{"formula": "reaction NiCp2(g) + H2(g) → Ni(s) + 2 CpH(g)", "xc": "RPBE//rev-vdW-DF2", "remark": "this method missed its lab check, putting depositions too far uphill", "reaction energy from total electronic energies [eV]": -0.95, "free energy of reaction, ΔGr, at 200 °C and a partial pressure of 1 bar for each gas [eV]": -0.93, "free energy of reaction, ΔGr, at 300 °C and a partial pressure of 1 bar for each gas [eV]": -0.96, "free energy of reaction, ΔGr, at 400 °C and a partial pressure of 1 bar for each gas [eV]": -0.97}